formula  symmetry  system  measured  method  remark  result
ilmenite-type ZnTiO3  R-3  -  band gap 3.1 eV  DFT-HSE06  -  theoretical max. energy gap near E$_{F}$ 4.755 eV; theoretical occupied-unoccupied gap 4.755 eV
YCuSe$_{2}$  P3m1  -  -  DFT-PBEsol  -  V/N 22.3 Å³/atom
Ti$_{3}$TaRu$_{2}$  P4/mmm  neutral antisite tantalum on the ruthenium sublattice, 24-atom cell  -  DFT-r2SCAN  -  electronic density of states near the Fermi level (within about 0.4 eV) 0.790 states/eV per atom
Ti$_{3}$AlO  Cmcm  -  -  DFT-HSE06  -  electronic density of states near the Fermi level (within about 0.2 eV) 0.394 states/eV per atom
Rb2CdF2Cl2  I4/mmm  -  -  DFT-PBEsol  -  min. optical phonon freq. at Γ (imag. as negative) 52.29 cm-1
Li$_{2}$CdSb(110) slab  Fm$\bar{3}$m  7.1 Å film  -  MS-PBEl  -  WF 3.79 eV
PdPtSn  P21/m  -  -  PET-OMat-S (machine-learned potential)  -  V/N 17.9 Å³/atom
Sc2HfSiO7  Cm  -  -  DFT-PBEsol  -  E$_{form}$ -3.33 eV/atom
BaSr$_{3}$Zr$_{2}$S$_{4}$Te$_{4}$  Amm2  -  -  BLYP  doubtful: it includes the strain energy of another functional's geometry  energy relative to the composition-weighted average of Ba$_{2}$ZrS$_{2}$Te$_{2}$ and Sr$_{2}$ZrS$_{2}$Te$_{2}$ in their I4/mmm forms 3.333 meV per atom
ZrAg$_{5}$  C2/m  -  -  DFT-r2SCAN  -  lattice parameter a 9.808 Å; unit-cell parameter b 2.933 Å; c-axis length 8.329 Å; ρ 9.673 g/cm³; average nearest-neighbour interatomic distance 2.899 Å; cell angle beta (conventional cell) 115.4 deg
LaCuAlSi$_{2}$  I$\bar{4}$m2  -  -  PET-OMat-S (machine-learned potential)  -  V/N 18.2 Å³/atom
V$_{4}$AlSe$_{8}$  F$\bar{4}$3m  titanium incorporated on the vanadium sublattice, 1 in 8  -  DFT-PBEsol  -  electronic density of states near the Fermi level (within about 0.4 eV) 0.417 states/eV per atom; spin polarisation near the Fermi level 7.89 %; net spin magnetization integrated over the cell 10.49 μ_B; maximum site-projected spin moment 1.515 μ_B
Mg4Zn3O7  R-3m  Au substituting for Zn (site 2 of 2), 16.7% Au  -  DFT-PBEsol  doubtful: the cells may differ in a second way, such as a distortion that only some of them made, so their differences needn't come from the stated change  theoretical max. energy gap near E$_{F}$ 1.547 eV; theoretical occupied-unoccupied gap 0.000 eV
Sr2MoO5  C2/m  Rb substituting for Sr (6-fold site), 1 in 8  -  DSH  -  theoretical occupied-unoccupied gap 4.639 eV; net spin magnetization integrated over the cell 1 μ_B; maximum site-projected spin moment 0.768 μ_B
K$_{3}$ScTa$_{2}$O$_{9}$  P$\bar{3}$m1  neutral oxygen vacancy (next to 1 Sc and 1 Ta), 30-atom cell, from the pure elements  -  DFT-PBEsol  -  formation enthalpy -0.26 eV
TaWMo$_{2}$N$_{4}$  P$\bar{3}$m1  neutral hydrogen in an interstitial position, 32-atom cell  -  DFT-r2SCAN  -  electronic density of states near the Fermi level (within about 0.4 eV) 0.337 states/eV per atom